hexagonal NNi3, v_N (q = 0) center, periodic cell with 24 atoms; GGA-PBEsol; electronic density of states near the Fermi level (within about 0.4 eV) 1.000 states/eV per atom
HfTaNbC3 (I4mm), W substituting for Nb, 1 in 5; GGA-PBE; electronic density of states near the Fermi level (within about 0.4 eV) 0.329 states/eV per atom
NW (P63mc), (10-10) facet, thickness t = 10.1 Å; GGA-PBEsol; electronic density of states near the Fermi level (within about 0.4 eV) 0.618 states/eV per atom
NbWS4 (P-6m2), Bi substituting for Nb, 1 in 4; GFN1-xTB (tight binding) (remark: doubtful: it relaxed to a cell whose proportions differ from the given one's by over 8%); electronic density of states near the Fermi level (within about 0.4 eV) 0.391 states/eV per atom
MoNb2W2 (Cm), Zr_Nb center (8-fold site), 16.7% Zr substitution; TPSS; electronic density of states near the Fermi level (within about 0.4 eV) 0.659 states/eV per atom
InBP2 (R3m), Al substituting for In, 1 in 7; GGA-PBEsol; electronic density of states near the Fermi level (within about 0.4 eV) 0.101 states/eV per atom
B4Co5Lu2Ru (Cmmm); r²SCAN; electronic density of states near the Fermi level (within about 0.4 eV) 0.515 states/eV per atom; mixing enthalpy with respect to P6/mmm LuCo3B2 and P6/mmm LuRu3B2 13.32 meV per atom
C40 Si2V (P6222), Ge_Si center, 16.7% Ge substitution; vdW-DF-C09; electronic density of states near the Fermi level (within about 0.4 eV) 0.463 states/eV per atom
silver subfluoride (Ag2F) (P-3m1), H_F center, 25% H substitution; LAK (remark: doubtful); electronic density of states near the Fermi level (within about 0.4 eV) 0.131 states/eV per atom
Cu6SiSn (Pmm2); RPBE; electronic density of states near the Fermi level (within about 0.4 eV) 0.255 states/eV per atom
ThCr2Si2-type As2LaPd2, Cu_Pd center, site fraction 1/10; r²SCAN; electronic density of states near the Fermi level (within about 0.4 eV) 0.314 states/eV per atom
CaN2 (I4/mmm), C substituting for N, 1 in 16; LDA; electronic density of states near the Fermi level (within about 0.4 eV) 0.446 states/eV per atom
SnSiGe2 (R3m); AM05; electronic density of states near the Fermi level (within about 0.4 eV) 0.074 states/eV per atom
C4HfTa3 (R-3m); RPBE; electronic density of states near the Fermi level (within about 0.4 eV) 0.290 states/eV per atom
MoSSe3Ta (P3m1); LDA (remark: doubtful); electronic density of states near the Fermi level (within about 0.4 eV) 0.365 states/eV per atom
NiSi2Ti (Pmmn), Ti_Ni (q = 0) center, periodic cell with 32 atoms; GGA-PBEsol; electronic density of states near the Fermi level (within about 0.4 eV) 0.509 states/eV per atom
C2NbSi (P3m1), Ga_Si center (site 2 of 2), 25% Ga substitution; GGA-PBE; electronic density of states near the Fermi level (within about 0.4 eV) 0.276 states/eV per atom
Al3Cu (C2/m); vdW-DF-cx; electronic density of states near the Fermi level (within about 0.4 eV) 0.335 states/eV per atom
Sc4Ir7Si6 (Im-3m), neutral He interstitial, 34-atom cell; r2SCAN+SOC; electronic density of states near the Fermi level (within about 0.4 eV) 0.390 states/eV per atom
Pt; r²SCAN; electronic density of states near the Fermi level (within about 0.4 eV) 1.482 states/eV per atom
CsNa3 (P4/mmm); PBE+D3(BJ); electronic density of states near the Fermi level (within about 0.4 eV) 0.684 states/eV per atom
TaNbN2 (P-6), W substituting for Ta (3-fold site), 16.7% W; GGA-PBEsol; electronic density of states near the Fermi level (within about 0.4 eV) 0.192 states/eV per atom
Si8Ti3Zr (Amm2); r²SCAN; electronic density of states near the Fermi level (within about 0.4 eV) 0.265 states/eV per atom
TiMo7N8 (P3m1); GGA-PBE; electronic density of states near the Fermi level (within about 0.4 eV) 0.465 states/eV per atom